{"formula": "ordered In0.5Ga0.5P", "sg": "R3m", "case": "keeping the InGaAs2 lattice", "xc": "DFT (PBEsol)", "elastic tensor component C44 [GPa]": 32.64, "VRH Poisson's ratio": 0.165, "longitudinal wave velocity of the polycrystalline aggregate [km/s]": 4.686, "transverse sound velocity vt of the polycrystalline aggregate [km/s]": 2.968, "elastic-constant Debye temperature TD [K]": 330.4}
{"formula": "Ga2AlBi3", "sg": "P63mc", "xc": "DFT (PBE)", "remark": "doubtful", "elastic tensor component C44 [GPa]": 17.51, "VRH Poisson's ratio": 0.258, "longitudinal wave velocity of the polycrystalline aggregate [km/s]": 3.151, "transverse sound velocity vt of the polycrystalline aggregate [km/s]": 1.800, "elastic-constant Debye temperature TD [K]": 184.8}
{"formula": "CaMnBi2", "sg": "I-4m2", "xc": "PET-OMat-S (machine-learned potential)", "elastic tensor component C44 [GPa]": 14.43, "VRH Poisson's ratio": 0.308, "longitudinal wave velocity of the polycrystalline aggregate [km/s]": 2.884, "transverse sound velocity vt of the polycrystalline aggregate [km/s]": 1.520, "elastic-constant Debye temperature TD [K]": 166.9, "measured": "CaMnBi2 (P4/nmm): Debye temperature 279 K (from Debye fit of unit-cell volume versus temperature, 5-295 K, X-ray powder diffraction)"}
{"formula": "Sr2InSbO6", "sg": "P4/mmm", "xc": "PBE+D3(BJ)", "elastic tensor component C44 [GPa]": 27.60, "VRH Poisson's ratio": 0.305, "longitudinal wave velocity of the polycrystalline aggregate [km/s]": 5.808, "transverse sound velocity vt of the polycrystalline aggregate [km/s]": 3.075, "elastic-constant Debye temperature TD [K]": 422.1}
{"formula": "CaMg4Mn", "sg": "P-6m2", "xc": "MACE-MPA-0 (machine-learned potential)", "elastic tensor component C44 [GPa]": 6.12}
{"formula": "Nb3CN2", "sg": "P-3m1", "xc": "MACE-MPA-0 (machine-learned potential)", "elastic tensor component C44 [GPa]": 140.7, "VRH Poisson's ratio": 0.377, "longitudinal wave velocity of the polycrystalline aggregate [km/s]": 7.421, "transverse sound velocity vt of the polycrystalline aggregate [km/s]": 3.299, "elastic-constant Debye temperature TD [K]": 496.3}
{"formula": "ZnHfO3", "sg": "R3c", "xc": "SevenNet-l3i5 (machine-learned potential)", "elastic tensor component C44 [GPa]": 70.02, "VRH Poisson's ratio": 0.287, "longitudinal wave velocity of the polycrystalline aggregate [km/s]": 5.457, "transverse sound velocity vt of the polycrystalline aggregate [km/s]": 2.981, "elastic-constant Debye temperature TD [K]": 433.6}
{"formula": "CaF2-type AuIn2", "xc": "DFT-LDA", "elastic tensor component C44 [GPa]": 24.62}
{"formula": "CaSnBi2", "sg": "P4/mmm", "xc": "PET-OMAD-S (machine-learned potential)", "elastic tensor component C44 [GPa]": 19.23, "VRH Poisson's ratio": 0.364, "longitudinal wave velocity of the polycrystalline aggregate [km/s]": 2.782, "transverse sound velocity vt of the polycrystalline aggregate [km/s]": 1.286, "elastic-constant Debye temperature TD [K]": 141.2}
{"formula": "InAlNSb", "sg": "P3m1", "xc": "PET-MAD-S 1.6 (machine-learned potential)", "elastic tensor component C44 [GPa]": 30.73, "VRH Poisson's ratio": 0.312, "longitudinal wave velocity of the polycrystalline aggregate [km/s]": 4.586, "transverse sound velocity vt of the polycrystalline aggregate [km/s]": 2.398, "elastic-constant Debye temperature TD [K]": 286.9}
{"formula": "TiPtSi2", "sg": "P4/mmm", "xc": "MACE-MPA-0 (machine-learned potential)", "remark": "doubtful: the cell is unstable against strain in DFT", "elastic tensor component C44 [GPa]": 39.61, "VRH Poisson's ratio": 0.407, "longitudinal wave velocity of the polycrystalline aggregate [km/s]": 5.330, "transverse sound velocity vt of the polycrystalline aggregate [km/s]": 2.107, "elastic-constant Debye temperature TD [K]": 296.2}
{"formula": "MgGeN2 (magnesium germanium nitride)", "sg": "P3m1", "xc": "DFT (PBE)", "elastic tensor component C44 [GPa]": 55.63, "VRH Poisson's ratio": 0.267, "longitudinal wave velocity of the polycrystalline aggregate [km/s]": 7.250, "transverse sound velocity vt of the polycrystalline aggregate [km/s]": 4.088, "elastic-constant Debye temperature TD [K]": 586.2}